DFT results

K7RbPd4S4Se4 (space group P1) / mBEEF (remark: doubtful: it includes the strain energy of another functional's geometry) / Rb₂PdSSe–K₂PdSSe mixing energy (Cm endmembers as reference): 1.683 meV/atom